Computed values

formula, symmetry, theory, G-modulus [GPa], E [GPa]
Er3PdSn3, #12, r²SCAN, 39, 102